GaMe3 adsorbed on fluorinated rutile SnO2(110), with 4.7 terminal F and 4.7 bridging F per nm², coverage 0.78 per nm², intact by r2SCAN+rVV10 (remark: partly dissociated, with a bond stretched by over 18%; the gap nearly closes, so it's sensitive to the cell and method; at best metastable, as a reacted form is lower in r2SCAN+rVV10) -> shortest bond from adsorbate Ga to surface F 1.95 Å, largest change in Ga-C bond length on adsorption 0.387 Å